{"formula": "TaSi2", "sg": "P6_222, #180", "case": "Re replacing Si", "xc": "r2SCAN meta-GGA", "q_Bader(Re) [e]": -0.71, "local magnetic moment on Re [μB]": 0, "relaxation volume [Å³]": 5.2, "closest Re-Si contact [Å]": 2.56, "closest Re-Ta contact [Å]": 2.65}